{"formula": "ditungsten nitride (W2N)", "sg": "I4_1/amd", "experiment": "W2N (Fm-3m): formation enthalpy = -17 kcal/mol (298 K)", "xc": "DFT-r2SCAN", "remark": "doubtful: it includes the strain energy of another functional's geometry", "enthalpy of formation [eV per atom]": -0.1}
{"formula": "PdIrGe2", "sg": "P2_1", "xc": "DFT-PBE", "enthalpy of formation [eV per atom]": -0.2}
{"formula": "Ga4C", "sg": "R-3m", "xc": "MACE-MPA-0 (machine-learned potential)", "enthalpy of formation [eV per atom]": 0.4}
{"formula": "AlSc3O6", "sg": "R3", "xc": "MACE-MPA-0 (machine-learned potential)", "enthalpy of formation [eV per atom]": -3.5}